First-principles data

At the r2SCAN meta-GGA level, Pr3Ni4Ge4 (Immm) shows a spectral extent of optical hyperbolicity of 0.00 eV and a mean imaginary part of the interband dielectric function from 800 to 2500 nm of 32.
At the r2SCAN meta-GGA level, IrNiRh₂ (P4mm, tetragonal) shows a spectral extent of optical hyperbolicity of 0.00 eV and a mean imaginary part of the interband dielectric function from 800 to 2500 nm of 91.
According to r2SCAN meta-GGA, In₄LaZn (P2₁/m, monoclinic) has a spectral extent of optical hyperbolicity of 0.00 eV and a mean imaginary part of the interband dielectric function from 800 to 2500 nm of 59.
At the r2SCAN meta-GGA level, CrNi2Ir (I-4m2) shows a spectral extent of optical hyperbolicity of 0.00 eV and a mean imaginary part of the interband dielectric function from 800 to 2500 nm of 75.
At the r2SCAN meta-GGA level, Ge₄Pd₃RhY₂ (P4̄m2, tetragonal) shows a spectral extent of optical hyperbolicity of 0.00 eV and a mean imaginary part of the interband dielectric function from 800 to 2500 nm of 28.
According to r2SCAN meta-GGA, CuLa₂NiZn₄ (Amm2, orthorhombic) has a spectral extent of optical hyperbolicity of 0.00 eV and a mean imaginary part of the interband dielectric function from 800 to 2500 nm of 37.
At the r2SCAN meta-GGA level, Pd₄Zn₂Zr₃ (C2/m, monoclinic) shows a spectral extent of optical hyperbolicity of 0.00 eV and a mean imaginary part of the interband dielectric function from 800 to 2500 nm of 42.
According to r2SCAN meta-GGA, AgBaMg₃ (P6₃/mmc, hexagonal) has a spectral extent of optical hyperbolicity of 0.00 eV and a mean imaginary part of the interband dielectric function from 800 to 2500 nm of 30.
According to r2SCAN meta-GGA, Ga₂MgNiPd₄ (P4/mmm, tetragonal) has a spectral extent of optical hyperbolicity of 0.00 eV and a mean imaginary part of the interband dielectric function from 800 to 2500 nm of 57.
At the r2SCAN meta-GGA level, Ag2Ga3Al6 (R-3m) shows a spectral extent of optical hyperbolicity of 0.00 eV and a mean imaginary part of the interband dielectric function from 800 to 2500 nm of 102.
According to r2SCAN meta-GGA, NRuSr₂Zn (P4/mmm, tetragonal) has a spectral extent of optical hyperbolicity of 0.00 eV and a mean imaginary part of the interband dielectric function from 800 to 2500 nm of 20.
According to r2SCAN meta-GGA, InMg₃Pt (Pmmn, orthorhombic) has a spectral extent of optical hyperbolicity of 0.00 eV and a mean imaginary part of the interband dielectric function from 800 to 2500 nm of 33.